crystal; functional; remark; electronic reaction energy ΔEr [eV]; free energy change of the reaction at 200 °C, 1 bar of each gas [eV]; free energy change of the reaction at 300 °C, 1 bar of each gas [eV]; free energy change of the reaction at 400 °C, 1 bar of each gas [eV]
reaction MoOCl4(g) + 3 HCOOH(g) → Mo(s) + 3 CO2(g) + 4 HCl(g) + H2O(g); r²SCAN+rVV10//rev-vdW-DF2; this method missed its lab check, putting depositions too far uphill; 0.90; -1.88; -2.38; -2.89
the reaction Ir(CH2CHCH2)3(g) + 21/2 H2(g) → Ir(s) + 9 CH4(g); RPBE//rev-vdW-DF2; this method missed its lab check, putting depositions too far uphill; -11.75; -9.30; -9.10; -8.86